Formula  Space group  Functional  Transverse speed of sound in a polycrystal [km/s]  Elastic Debye temperature [K]
LaAlSe2  Pmn21  DFT-PBEsol  2.652  306.0
YAgS2  P2_12_12_1, no. 19  DFT-PBEsol  2.381  286.8
barium gallate  C2, no. 5  DFT-PBEsol  2.506  333.8
InGaSb2  Cm, no. 8  DFT-PBEsol  2.080  218.5
Al4AsSb3  P-4m2, no. 115  DFT-r2SCAN  2.915  318.4
RuRh  P4/mmm, no. 123  PET-OMAD-S (machine-learned potential)  3.986  553.1
Ga2Al2P3Sb  Cm, no. 8  GFN1-xTB (tight binding)  3.026  354.0
NbCrMo  Imma, no. 74  SevenNet-0 (machine-learned potential)  2.043  276.4
In5P2N2Sb  Cm, no. 8  PET-OMat-S (machine-learned potential)  2.302  268.7
Fe2CoPtNi2  P4mm, no. 99  DFT-PBEsol  2.819  415.0
Ba2PdCu  Amm2, no. 38  DFT-r2SCAN  1.465  153.8
NbCoNiSi2  I-4m2  DFT-PBEsol  3.772  539.5
TaNb3As4  C2, no. 5  PET-OMat-S (machine-learned potential)  3.155  400.4
TaW2Mo  Immm, no. 71  DFT-PBEsol  2.775  366.4
Ti4Pd3PtGe4  P-43m, no. 215  PET-OMat-S (machine-learned potential)  2.671  341.8
Fr2Cs2CuBr3  Cmmm, no. 65  BLYP+SOC  1.065  91.84
FeNi5Zn2C2  I4/mmm  PET-OMat-S (machine-learned potential)  3.118  474.1
In2Al3Sb5  I-4m2, no. 119  DFT-r2SCAN  2.409  252.2
CsYIn2BrCl5  P1, no. 1  DFT-r2SCAN  0.923  92.50
CaEu2La3Zn3In3  Imm2, no. 44  PET-OMat-S (machine-learned potential)  1.713  185.4
CsInTe2  C2, no. 5  DFT-PBEsol  0.954  86.74
Hf2AlN  Immm, no. 71  DFT-PBEsol  2.820  374.7
GaAl2BN4  I-4, no. 82  DFT-PBEsol  5.846  915.1
Mo2Co3Pt  P-6m2, no. 187  DFT-PBEsol  2.737  390.8